PBEsol gives the band of the bend of OH bonded to Hf and Si (one mode per cell) at the reacting site before the step O-HfI3* + H2O → O-HfI2(OH)* + HI (earlier: HfI4 binds at O-H and loses I as HI) on OH-terminated α-cristobalite SiO2(101) with 4.9 single Si-OH groups per nm² (1.6 nm² supercell) (remark: such values missed their lab check in r2SCAN+rVV10) an ω_harm of 1176 cm⁻¹.